Computed values

Cu2Al2Te3Se in C2
functional: perturbation theory (r2SCAN)
electronic permittivity, as AMSET was given it: 8.2

HgGeN₂ in No. 33
functional: perturbation theory (r2SCAN)
electronic permittivity, as AMSET was given it: 8.5

Cu2CdO4 in I41/a
functional: perturbation theory (r2SCAN+U)
electronic permittivity, as AMSET was given it: 9.5

ordered RbTe₀.₅S₀.₅ in No. 62
functional: perturbation theory (r2SCAN)
electronic permittivity, as AMSET was given it: 4.2

Ba₂AgInO₄ in No. 127, temperature: 600, bands: hse06, carriers: holes, doping: 19
functional: perturbation theory (r2SCAN)
electronic permittivity, as AMSET was given it: 4.5

Bi₃Mo₂SbO₁₂ in No. 1
functional: perturbation theory (r2SCAN)
electronic permittivity, as AMSET was given it: 5.7

Ba₃BiBO₃ in No. 194
functional: perturbation theory (r2SCAN)
electronic permittivity, as AMSET was given it: 5.3

Al2S3 in R-3c
functional: perturbation theory (r2SCAN)
electronic permittivity, as AMSET was given it: 6.4

Ca₅In₂Sb₆ in No. 55
functional: perturbation theory (r2SCAN)
electronic permittivity, as AMSET was given it: 12.9

BeZnSn₂As₄ in No. 82
functional: perturbation theory (r2SCAN)
electronic permittivity, as AMSET was given it: 12.4

Mg₂GaPN₄ in No. 31
functional: perturbation theory (r2SCAN)
electronic permittivity, as AMSET was given it: 4.4

Li₂HgSnTe₄ in No. 121
functional: perturbation theory (r2SCAN)
electronic permittivity, as AMSET was given it: 8.2

MgGa2SnN4 in Pc, temperature: 900, bands: hse06, carriers: electrons, doping: 19
functional: perturbation theory (r2SCAN)
electronic permittivity, as AMSET was given it: 5.5

SrBi₂Te₄ in No. 166, temperature: 600, bands: hse06, carriers: electrons, doping: 19
functional: perturbation theory (r2SCAN)
electronic permittivity, as AMSET was given it: 13.7

ordered In₀.₁₂₅Ga₀.₈₇₅As in No. 216
functional: perturbation theory (r2SCAN)
electronic permittivity, as AMSET was given it: 12.0

Ga2AlN3 in Imm2
functional: perturbation theory (r2SCAN)
electronic permittivity, as AMSET was given it: 5.0

ordered Mg₀.₇₅Zn₀.₂₅O in No. 31
functional: perturbation theory (r2SCAN)
electronic permittivity, as AMSET was given it: 3.1

Ca₂P₂Se₆ in No. 14
functional: perturbation theory (r2SCAN)
electronic permittivity, as AMSET was given it: 6.1

CaMgZnAs2 in P3m1, temperature: 900, bands: hse06, carriers: electrons, doping: 19
functional: perturbation theory (r2SCAN)
electronic permittivity, as AMSET was given it: 9.3

ordered SrSe₀.₇₅S₀.₂₅ in No. 166
functional: perturbation theory (r2SCAN)
electronic permittivity, as AMSET was given it: 4.6

AgCuCdSiS₄ in No. 82
functional: perturbation theory (r2SCAN)
electronic permittivity, as AMSET was given it: 6.4